First-principles data

## Ta2Zr2Ru in #139
DFT (PBEsol) results
B_0: 127 GPa

## Ag2ZnSiSSe3 in #8
r2SCAN meta-GGA results
formation enthalpy: -0.47 eV/atom

## NiAs-type barium monoxide in #194, -2.4% uniaxial strain along [1-100]
r2SCAN meta-GGA results
calculated direct band gap: 2.913 eV
lab value: unstrained BaO (NaCl type, Fm-3m): smallest direct gap = 3.98 eV (single crystal, 2 K, direct gap at X point)

## Na2MoO2Se2 in #15
HISS results
remark: doubtful: it relaxed to a cell whose proportions differ from the given one's by over 8%; without LO-TO splitting
highest optical phonon frequency at Γ: 960 cm⁻¹